First-principles data

γ-CuMoO4, N_O (site 6 of 12), 1 out of 24
functional: r²SCAN0
remark: doubtful
theoretical maximum bandgap in the neighbourhood of the Fermi energy: 1.828 eV

monoclinic KS3Tl [Cc], Te_S (next to 2 S), 1 out of 18
functional: PBEsol
lattice parameter along the a axis: 7.104 angstrom
unit-cell edge length b: 10.10 angstrom
length of lattice vector c: 7.202 angstrom
average distance from the dopant site to its 2 nearest neighbors: 2.454 angstrom
ΔV_atom/V_atom: 1.750 %

tetragonal MgRh3V2 [P4/mmm], (101) surface plane, 10.9 Å thick film
functional: HSE12
E_vac − EF: 4.07 eV

hexagonal Al3PdSi2Y3 [P-62m], (10-10) surface plane, 17.8 Å thick film
functional: PBEsol
E_vac − EF: 2.93 eV

orthorhombic Sn3Sr5 [Fmmm], Si_Sn (8-fold site), 1 out of 12
functional: HSE06
remark: doubtful: it includes the strain energy of another functional's geometry
energy of substitution: 1.34 eV

rhombohedral Ag2Br6Ru [R-3]
functional: LDA
total magnetic moment per atom: 0.22 Bohr magnetons per atom

BaCaSi [Pnma], (100) surface, 16.9 Å film
functional: HSE06
theoretical minimum direct band gap: 0.278 eV

hexagonal AsC2Hf4Te [P-6m2]
functional: PBEsol
K0: 169 GPa

CaIrNi [C2/m]
functional: r2SCAN
lattice parameter along the a axis: 8.978 angstrom
unit-cell edge length b: 5.189 angstrom
length of lattice vector c: 5.135 angstrom

SrV3O7 [Pmmn], Fe substituting for V (10-fold site), 16.7% Fe
functional: rMGGAC
remark: doubtful
net magnetic moment of the simulation cell (spin only): 3 μ_B
max. atomic spin moment ms: 3.989 μ_B

rhombohedral La2MgMnO6 [R-3], (11-20) surface plane, 5.5 Å thick film
functional: SevenNet-l3i5 (machine-learned potential)
specific surface energy: 0.90 J/m^2

triclinic AlSi2Zr2 [P-1], Ga_Al, 1 out of 6
functional: SOGGA
density of states within about 0.4 eV of the Fermi energy: 0.447 states/eV per atom

monoclinic Cd2Hg2S3Se3Zn2 [Cm]
functional: AM05
effective mass of electrons: 0.06 m0

monoclinic Hg2SeTe2Zn [Cm], (010) surface plane, 8.8 Å thick film
functional: PET-OMat-S+D3(BJ) (machine-learned potential)
specific surface energy: 0.32 J/m^2

orthorhombic ScTi3 [Pmmn], neutral v_Ti (site 1 of 2), 32-site supercell, μ_Ti at the Ti-rich limit
functional: MACE-MPA-0 (machine-learned potential)
energy of formation: 1.85 eV

Ca2Rh2Zn [C2/c]
functional: vdW-DF3-opt2
density of states within about 0.2 eV of the Fermi energy: 0.660 states/eV per atom

rhombohedral Ba2La4O9Sr [R3]
functional: MACE-MPA-0 (machine-learned potential)
enthalpy of formation: -3.21 eV per atom

rhombohedral BiInMn2O6 [R3]
functional: HSE06
theoretical maximum bandgap in the neighbourhood of the Fermi energy: 0.735 eV
theoretical E_LUMO − E_HOMO: 0.735 eV
max. atomic spin moment ms: 4.374 μ_B

hexagonal AlAuHf [P-6m2], (11-20) surface plane, 4.4 Å thick film
functional: PBEsol
specific surface energy: 1.77 J/m^2

zinc-blende InAs [F-43m], Cl substituting for As, 1 in 16
functional: HSE06
theoretical E_LUMO − E_HOMO: 0.000 eV

rhombohedral Cu2MgZn4 [R-3m]
functional: PBEsol
V/N: 13.7 Å³/atom

monoclinic O3TiV [P2_1/m], (110) surface plane, 9.8 Å thick film
functional: PBEsol
total magnetic moment per atom: 0.24 Bohr magnetons per atom

trigonal Ge3Si [P3m1], P_Si (site 1 of 4), 1 out of 12
functional: r²SCAN+rVV10
remark: doubtful
net magnetic moment of the simulation cell (spin only): 0.250 μ_B
max. atomic spin moment ms: 0.022 μ_B

monoclinic B4Nb3 [C2/m], Hf_Nb (7-fold site), 1 out of 15
functional: r2SCAN
lattice parameter along the a axis: 4.569 angstrom
unit-cell edge length b: 14.13 angstrom
length of lattice vector c: 3.146 angstrom
average distance from the dopant site to its 7 nearest neighbors: 2.441 angstrom
ΔV_atom/V_atom: 0.632 %

tetragonal CoFe6 [I4/mmm], (110) surface plane, 4.0 Å thick film
functional: PBEsol
specific surface energy: 2.82 J/m^2

tetragonal Cd2CuInS4 [I-42m], (100) surface plane, 5.6 Å thick film
functional: HSE06
CBM depth below vacuum: 3.51 eV

L12 FePd3
functional: PBEsol+DMFT
highest long-lived on-site d-electron moment in the paramagnetic (PM) phase: 3.022 μ_B
largest instantaneous d-shell magnetic moment: 3.126 μ_B

In3Ga5P7As [Pmm2], neutral In vacancy (site 1 of 3), 32-atom cell, from the pure elements
functional: r2SCAN
energy of formation: 4.47 eV

orthorhombic MgMnZn6 [Amm2], (010) surface plane, 4.1 Å thick film
functional: AM05
E_vac − EF: 3.14 eV

orthorhombic Pb4SSe3 [Imm2], Ga_Pb (site 2 of 3), 1 out of 16
functional: HSE06
theoretical E_LUMO − E_HOMO: 0.000 eV

tetragonal Al2As5Ga3 [I-4m2], Zn_Ga (site 2 of 2), 1 out of 9
functional: r2SCAN
lattice parameter along the a axis: 3.998 angstrom
length of lattice vector c: 28.50 angstrom
average distance from the dopant site to its 4 nearest neighbors: 2.441 angstrom
ΔV_atom/V_atom: -0.159 %

cubic CdMg3S4 [P-43m], Hg_Cd, 1 out of 8
functional: PBEsol+D3
remark: doubtful: it includes the strain energy of another functional's geometry
energy of substitution: 0.70 eV